DFT (LDA) predicts that MgCdZn₂O₄ (P4/mmm) has a volume of 10 Å³ per atom.

revPBE+SOC predicts that WPt (P4/mmm) (ε_[110] = -1.5%, uniaxial) has a density of states within about 0.2 eV of the Fermi level of 0.700 states/eV per atom and a mean Fermi velocity of 4.419 10⁵ m/s.